{"formula": "C3PbSi3Sn", "sg": "P3m1, no. 156", "case": "-3% uniaxial strain along [11-20]", "xc": "rev-vdW-DF2", "uniaxial tensile stress (negative in compression) [GPa]": -7.634}
{"formula": "Sr2FeCuO6", "sg": "Fm-3m", "case": "+1.2% uniaxial strain along [111]", "xc": "PBEsol", "remark": "doubtful", "uniaxial tensile stress (negative in compression) [GPa]": 2.624}
{"formula": "AgCoCu2", "sg": "Pmm2, no. 25", "case": "-1.6% uniaxial strain along [001]", "xc": "PBEsol", "remark": "doubtful", "uniaxial tensile stress (negative in compression) [GPa]": -2.469}
{"formula": "Pb2HfTiO6", "sg": "Fm-3m", "case": "+2.4% uniaxial strain along [110], other dimensions held", "xc": "r2SCAN", "uniaxial tensile stress (negative in compression) [GPa]": 5.836}